r2SCAN gives V_O + 2 H near the a-HfO<sub>2</sub>/a-SiO<sub>2</sub> interface (1.2 Å into the amorphous HfO2 from interface 1) (remark: one site in one model; not checked against measurements) an energy released on binding 2 free H atoms at constant charge 0 of 5.98 eV and a passivation energy gain relative to 2 free H atoms (positive = bound), for the Fermi level at E<sub>C</sub> in a-HfO<sub>2</sub> of 5.98 eV.
HISS gives a Si vacancy containing 2 extra H near the interface of an amorphous SiO<sub>2</sub> film on amorphous InGaZnO<sub>4</sub> (1.8 Å into the amorphous SiO2 from interface 1) (remark: one site in one model; includes a wider rearrangement of the stack; not checked against measurements) an energy released on binding 2 free H atoms at constant charge +2 of 9.51 eV, an energy released on binding 2 free H atoms at constant charge +1 of 9.19 eV, an energy released on binding 2 free H atoms at constant charge 0 of 9.08 eV, a total energy gain from adding 2 free H atoms, with the Fermi level at the top of the valence band of amorphous InGaZnO<sub>4</sub> of 9.51 eV and an E<sub>b</sub> relative to 2 free H atoms (positive if bound), E<sub>F</sub> at midgap of a-InGaZnO<sub>4</sub> of 9.46 eV.
r2SCAN gives a Si vacancy with added 2 H near the interface of HfO<sub>2</sub> on Si(001) (3.1 Å into the Si from interface 1, the upper (001) face of Si against HfO2) (remark: one site in one model; not checked against measurements) an energy released on binding 2 free H atoms at constant charge -1 of 6.04 eV and an energy released on binding 2 free H atoms at constant charge -2 of 5.57 eV.
r2SCAN predicts that a normal Si-Si bond with 2 extra H atoms near the interface of SiO<sub>2</sub> on the (001) face of Si<sub>0.5</sub>Ge<sub>0.5</sub> strained to Si (1.6 Å into the Si0.5Ge0.5 from interface 1) (remark: one site in one model; the passivant doesn't stay bonded at the defect; the defect moves or rebonds away from this site; its rebonding leaves an atom further out short of a bond; its depth differs with its charge; not checked against measurements) has an energy released on binding 2 free H atoms at constant charge +1 of 3.96 eV.